Calculated properties

- single Mo atom on free-standing ML 1H-WSe$_2$ with one empty Se column, at the transition state for crossing the sheet: r2SCAN+rVV10 out-of-plane distance from the center plane of the sheet 0.46 Å, Bader charge of Mo 0.28 e, local magnetic moment on the Mo atom from Hirshfeld partitioning 1.45 Bohr magnetons, net spin moment 2 Bohr magnetons, distance of closest approach between Mo and W atoms 2.43 Å, distance of closest approach between Mo and Se atoms 2.73 Å